When SrC₂-I is calculated with OFR2, the a-axis length is 4.058 Å and the lattice parameter c is 6.756 Å. Experimentally, it has a = 4.12, c = 6.72 Å (CaC2 type).